According to PBEsol on r²SCAN geometries, the F recoil in AlF3 (176-atom α-AlF3 supercell at 0 K, 2-fold Al-coordinated recoil atom, direction ≈ [0001] + 3°, 54° to the nearest bond, b = 0.8 Å for the F atom 4.1 Å ahead, one trajectory, T_recoil = 15.7 eV) (remark: not checked against measurements) has a stored energy of the relaxed damage of 5.27 eV.
At the r²SCAN on r²SCAN+rVV10 geometries level, reacted TaCl5 (split into Cl4Ta (on O and Zn) and Cl (on Zn)) on hydroxylated wurtzite ZnO(0001), with 5.6 bridging OH per nm² (coverage 0.92 per nm²) (remark: the slab has an unscreened polarization field; other products may be lower) shows an adsorbate-induced vacuum level shift relative to the adsorbate-free surface of 2.78 eV.
According to r²SCAN molecular dynamics, the recoil ejection of Cl from the surface of initially bare Mo(100), then modified (added Cl: 2.5 per nm²) (kick along the outward normal to the Cl atom, which has 2 Cl-Mo bonds to the surface and is outermost, 0.79 nm² cell at 0 K) (remark: not checked against measurements) has an estimated outward kinetic energy of the ejected Cl atom after a recoil of 6.884 eV of 2.09 eV.
At the HSE06 on r²SCAN geometries level, an O atom (of a hydroxyl; neighbours Ga at 1.89 Å (which has 5 O), Zn at 1.95 Å (4 O); H at 0.985 Å; 0.99 Å from the defect) at interstitial H (charge -1; as a hydroxyl; nearest metals Zn at 2.4 Å, Zn at 2.5 Å, Ga at 2.5 Å, In at 2.8 Å and Ga at 3.0 Å) in amorphous phase of In-Ga-Zn-O with 2:1:3 cation stoichiometry (remark: such values missed their lab check; a learned potential made the glass; metals trap two of the electrons, and in HSE06 such forms are almost never as stable as charge +1; includes a lasting rearrangement of the glass) shows a ¹⁷O C_Q of 6.06 MHz and an asymmetry ηQ of the quadrupole coupling tensor of 0.76.
According to HSE, C on Si's site next to Ti on Si's site in 4H-SiC in P63mc (4H polytype, charge -1, spin 1/2, on the quasi-cubic site of Si and the quasi-cubic site of Si, about C1 symmetry, nucleus: Ti with 4 C at 2.05 to 2.10 Å, part of the defect and with the most spin) (remark: transition-metal guests' couplings missed their lab check; much of the isotropic part may be the PAW potential's error; the orbital term is left out, and may be large) has an isotropic hyperfine parameter a for ⁴⁷Ti of 25.7 MHz.
At the r²SCAN level, an added sulfur atom in amorphous Ru50Ta50 (averaged over cells) (remark: not checked against measurements; the chain of hops may not join up in DFT; a learned potential made the glass) shows a zero-point correction to the activation energy of permeation (from triplet S2 gas) of 0.03 eV and a ZPE correction to the diffusion activation energy of -0.01 eV.
At the LAK ΔSCF on r²SCAN geometries level, a Ga atom (with a share of the trapped electrons; neighbours O at 1.88, 1.90 and 1.92 Å; nearest metal In at 2.60 Å; 2.47 Å from the defect) at interstitial H (charge -1; as a hydroxyl; nearest metals Ga at 2.5 Å, Ga at 2.6 Å, In at 2.8 Å, In at 3.0 Å and In at 3.1 Å) in amorphous oxide of In and Ga in the atomic ratio 1:2 (remark: not checked against measurements; a learned potential made the glass; metals trap two of the electrons, and in HSE06 such forms are almost never as stable as charge +1; includes a lasting rearrangement of the glass; without the cell's charged background, about 0.2 eV higher per unit of positive charge) shows a ΔEB(Ga 2p) with respect to the pristine-film Ga average of -0.04 eV.
According to r²SCAN on HSE06 geometries, a vacancy–Hf defect pair (V_O–Hf_La) in hexagonal La2O3 in P-3m1 (charge -2, spin 3/2, on the O site with 4 La at a mean 2.39 Å, about C3v symmetry, nucleus: Hf with 3 O at 2.02 Å, part of the defect, 3.41 Å from the atom with the most spin) (remark: hardly checked against measurements for such a metal; the ground state is unsure; the isotropic part lacks core polarization) has a ¹⁷⁷Hf Fermi contact hyperfine interaction of -90.9 MHz and a ¹⁷⁷Hf anisotropic hyperfine parameter b (A∥ = a + 2b) of 2.08 MHz.
According to a mean-field microkinetic model on rev-vdW-DF2 (worse than guessing on published processes), thermal atomic layer deposition of ruthenium from Ru(2,4-dimethylpentadienyl)2 and NH3 on the Ru(10-11) surface (doses: 10 Pa for 2 s then 100 Pa for 10 s, with 5 s purges, dmpd: 2,4-dimethylpentadienyl) (remark: this model missed its lab check; the model has no sink for the precursor's carbon, so any that stays limits growth; no sign that the precursor is stable; rests on which adsorbates are assumed to crowd each other; the precursor may go on decomposing, so the real window may end far lower; the film may be impure) has a T_max of the ALD window (temperature scan from 50 to 400 °C) of 400 °C.
According to r²SCAN on HSE06 geometries, a Si–B defect pair (Si_Hf–B_Si) in zircon-type HfSiO4 (charge 0, spin 1/2, about C1 symmetry, nucleus: Hf with 8 O at 2.00 to 2.49 Å, 2.49 Å from the atom with the most spin) (remark: a lower, rearranged state exists; the isotropic part lacks core polarization) has a ¹⁷⁷Hf Fermi contact hyperfine interaction of -12.6 MHz and a ¹⁷⁷Hf anisotropic hyperfine parameter b (A∥ = a + 2b) of -0.59 MHz.
At the ωB97M-V//ωB97X-D3(BJ) level, gaseous MgCp(OSiMe3) (name: (cyclopentadienyl)(trimethylsiloxo)magnesium) (remark: not checked against measurements) shows a vertical ionisation energy (VIE) of 9.05 eV, an adiabatic ionization energy (rearranged cation) of 8.56 eV, an EA_ad of 0.08 eV and an anion VDE of 0.86 eV.
According to r²SCAN-D4/SMD//B3LYP-D4, Si–Ge bond cleavage in SiH(GeH3)2-GeH3 (a cluster model of SiGe) by NH2O⁻ in aqueous solution (1 M etchant, 3 more waters treated explicitly, associative channel) (remark: this method missed its lab check; no saddle was found, so a constrained structure stands in for it) has a G_rel of the 1st TS (forming Si–O bond, 25 °C, zero at separated reactants) of 32.1 kJ/mol and a ΔG‡(TS2) with respect to the separated reactants for Si–Ge bond scission at 25 °C of 47.6 kJ/mol.
At the ωB97M-V//ωB97X-D3(BJ) level, the vapor-phase ligand metathesis of TiH3Cl with SiH4 giving TiH4 and SiH3Cl shows a κ_Eck at 100 °C for the highest-lying TS of 1, a κ_Eck at 200 °C for the highest-lying TS of 1, a κ_Eck at 300 °C for the highest-lying TS of 1 and a κ_Eck at 400 °C for the highest-lying TS of 1.
At the PBEsol on HSE06 geometries level, interstitial O (charge 0; 2.5 Å into the amorphous InGaZn4O7 from the interface; nearest its centre are O at 0.0 Å, In at 2.1 Å and In at 2.1 Å) in a stack of amorphous Al2O3 on amorphous InGaZn4O7 (remark: atoms' shifts narrowly missed their lab check; one small model of the interface; includes a wider rearrangement of the stack; atoms move off their sites) shows a defect-induced In 3d XPS binding energy shift in the initial-state approximation for the one atom of the lower-valued of 2 types located 2.1 Å from the center of the defect of -0.02 eV, a change in In 3d binding energy on introducing the defect (initial-state model, single atom, higher in value of 2 kinds of site 2.1 Å from the defect centre) of 0.05 eV, a defect-induced In 3d core-level binding-energy shift without final-state effects, for an individual atom 2.2 Å from the defect centre of -0.10 eV, a defect-induced O 1s XPS binding energy shift in the initial-state approximation for the one atom of the lower-valued of 2 types located 2.7 Å from the center of the defect of -0.16 eV, a change in O 1s binding energy on introducing the defect (initial-state model, single atom, higher in value of 2 kinds of site 2.7 Å from the defect centre) of -0.08 eV and a defect-induced O 1s XPS binding energy shift in the initial-state approximation for the one atom of the lower-valued of 2 types located 2.8 Å from the center of the defect of -0.15 eV.
According to r²SCAN, Mn occupying an Al site at the coincidence-site-lattice Σ7 (321)[-111] symmetric tilt boundary in CsCl-type RuAl (solute coverage of one atom per 1.00 nm²) (remark: not checked against measurements; the host has moments that may be an artifact) has a Rice-Wang embrittlement energy per solute atom, signed negative for embrittlers and positive for cohesion enhancers, solute at its lowest-energy site on either fracture surface of 0.08 eV, a change in work of separation per unit area (solute at its most stable site on either fracture surface) of 0.01 J/m^2 and a free-surface segregation energy ΔE_seg^FS in RuAl, relative to the solute on a substitutional bulk site, for the most stable site on either fracture surface (negative = segregation favored) of 0.04 eV.
According to HSE06 (relaxed in HSE06), N-doped amorphous Ga-Zn-O (one N_O, Ga:Zn = 1:1) (at an O site with original bond lengths of 1.85 and 1.89 Å (Ga–O) and 1.97 Å (Zn–O)) (remark: a learned potential made the glass; not checked against measurements, and a related check on crystals missed; one site in one model; includes a lasting rearrangement of the glass) has an incorporation energy of ½N2 into the O vacancy (initial charge 0, final charge -1, Fermi energy at the CBM, negative if exothermic) of -0.95 eV and an incorporation energy of ½N2 into the O vacancy (initial charge +2, final charge -1, Fermi energy at the CBM, negative if exothermic) of -1.38 eV.